Calculated properties

compound & symmetry & functional & remark & surface energy γ [J m-2] \\
\hline
(112)-oriented tetragonal Ca1 Sn4 Te5 surface & I4/mmm, #139 & r2SCAN+rVV10 & perhaps lowered by a distortion & 0.37 \\
(131)-oriented orthorhombic Mo1 Tc1 Ti1 surface & Cmcm, #63 & r2SCAN+rVV10 & - & 3.20 \\